{"compound": "intermetallic HfNi2", "space_group": "Fd-3m", "system": "on the lattice of HfZn2", "method": "AM05", "net magnetization [μB/atom]": 0.00}